underdense amorphous InGaZnO4 of density 5.53 g/cm³, In atom (bonded to 6 O; 2.85 Å from the defect) at an O vacancy holding two H (charge 0; as two H on metals; the missing O was bonded to 2 In, 1 Ga and 1 Zn; nearest metals Ga at 1.7 Å, Zn at 2.1 Å, In at 2.5 Å, In at 2.8 Å and Ga at 2.9 Å) | HSE06 on r2SCAN geometries (remark: such values missed their lab check, which had only other elements; a learned potential made the glass) | ¹¹⁵In NQCC (C_Q) 159 MHz